Compound, Space group, Case, Theory, E_vac − E_F [eV]
AlPt5(100), C2/m, film thickness 11.5 Å, HISS, 5.5